Simulation summary

A neutral selenium vacancy (site 4 of 6) in PbSnSe₂ (P1, #1) (24-atom supercell) was studied in GGA-PBEsol, where its theoretical HOMO-LUMO energy gap ΔEHL equals 0.000 eV. A (010) film of NiSi (about 8 Å thick, with Pd for the outermost Ni) was studied in GGA-PBEsol, where its average nearest-neighbor distance equals 2.323 Å, its vertical distance between the top and bottom atoms equals 6.706 Å and its substituent–host NN distance in the slab equals 2.327 Å. Ta3NbN4O4 (Cm) was studied in GGA-PBEsol, where its mixing enthalpy with respect to C2/m TaNO and C2/m NbNO equals 3.791 meV atom⁻¹. Within AM05, a neutral Li interstitial in Cd5S2SeTe2 (Cm) (30-atom cell) (remark: doubtful) is found to have a total spin magnetic moment of the cell of 0.341 μB and a maximum local spin moment of 0.018 μB.